Calculated properties

Formula; Symmetry; Case; Functional; Result; observed
AcNbO4; No. 88; (001) slab; r2SCAN+rVV10; surface energy γ 0.92 J/m²; -
Bi4GeS7; No. 164; -; HSE06+D3; calculated band gap 1.06 eV; -
NbCoSn; No. 216; (210) slab, spin polarization neglected; r²SCAN; surface energy γ 2.47 J/m²; -
WCoB; No. 62; -; r²SCAN; "ρ_calc 13.92 g/cc; formation energy with respect to competing phases -16 meV/atom; cohesive energy (E_coh) 6.67 eV per atom; electronic density of states at the Fermi level N(EF) 0.20 per eV per atom"; density 13.69 g/cm³
BaPb9W10O40; No. 82; -; r²SCAN; bulk modulus K 74 GPa; -
Sc3CO2; No. 71; (001) slab; r²SCAN; surface energy γ 1.35 J/m²; -
CsSiTe2; P1; -; r²SCAN; bulk modulus K 6 GPa; -
Dy6Ni16Ge7; No. 225; -; r²SCAN; formation enthalpy -0.57 eV per atom; -
La4IrCu2Si3HI; No. 156; -; r²SCAN; "⟨γ⟩_Wulff 0.57 J/m²; largest {hkl} Wulff area fraction 61 %; Wulff shape flatness 3.42; equilibrium crystal shape (ECS) elongation 1; Wulff shape sphericity Ψ 0.72; E_form (5 nm NP) -0.749 eV per atom"; -
Sn2GeWSe5; No. 7; -; HSE06+D3; magnetic moment per atom 0.00 Bohr magnetons per atom; -
Ag3Ga4O8; No. 166; (10-14) slab; r²SCAN; surface energy γ 0.96 J/m²; -
Ca7MgZn8O16; No. 31; spin polarization neglected; r2SCANh; calculated band gap 3.29 eV; -
CsGaGe4Se10; No. 82; -; r2SCAN+rVV10; magnetic moment per atom 0.00 Bohr magnetons per atom; -
MgWN2; No. 11; -; r²SCAN; formation enthalpy -0.83 eV per atom; -
CdSnSe2; No. 62; -; r²SCAN; formation enthalpy -0.57 eV per atom; -
Hf2TiTe2; No. 139; (001) slab; r2SCAN+D4; surface energy γ 0.16 J/m²; -
LiPa2TaO8; No. 3; -; r²SCAN; magnetic moment per atom 0.00 Bohr magnetons per atom; -
Sr3P2H4; C2/m; -; the study of doping limits (r2SCAN+rVV10, against HSE06's band edges); "p-type Fermi-level pinning energy above the valence-band maximum 0.45 eV; n-type Fermi-level limit below EC 0.37 eV; lesser of the p-type doping limit above EV and the n-type doping limit below EC 0.37 eV"; -
CuSbTe; Pnma; -; r²SCAN; magnetic moment per atom 0.00 Bohr magnetons per atom; -
Pt8Te; No. 164; (0001) slab, slab: large; the study of adsorption in BEEF-vdW (on RPBE's structures); "BEEF-vdW error estimate for E_ads(H) 0.09 eV; BEEF-vdW uncertainty in the adsorption energy of OOH 0.44 eV; standard deviation of E_ads(H) − E_ads(OOH) over the BEEF-vdW ensemble 0.37 eV"; -
CaCu2Se2; No. 164; -; DD-RSH-CAM with spin-orbit coupling; calculated lowest direct band-to-band transition energy minus band gap in DD-RSH-CAM 0.00 eV; -
LiCa2AsSe; P63/mmc; -; r2SCAN+rVV10; bulk modulus K 51 GPa; -
Sc2Zr3H4S2; No. 139; -; HSE06; calculated band gap 0.00 eV; -
ZnIn2GeN4; I-42m; -; r2SCAN+rVV10; "modulus of rigidity (G) 71 GPa; Young's modulus 186 GPa"; -
Ba2SnS4; No. 14; -; r²SCAN; bulk modulus K 35 GPa; -
Mo5InB5; No. 63; -; r²SCAN; magnetic moment per atom 0.00 Bohr magnetons per atom; -
CsHf3ZrN5; No. 160; -; r2SCAN+rVV10; formation enthalpy -1.73 eV per atom; -
ilmenite CdTiO3; No. 148; -; r²SCAN; magnetic moment per atom 0.00 Bohr magnetons per atom; -
SrIr3Ge3; No. 139; (001) slab; r²SCAN; surface energy γ 0.36 J/m²; -
Mg16Zn16OTe31; No. 35; (100) slab; r²SCAN; surface energy γ 0.29 J/m²; -
CaCr6Te13O36; No. 143; -; r²SCAN; formation enthalpy -1.47 eV per atom; -
ThTiN2; No. 62; (112) slab; r²SCAN; work function φ 3.06 eV; -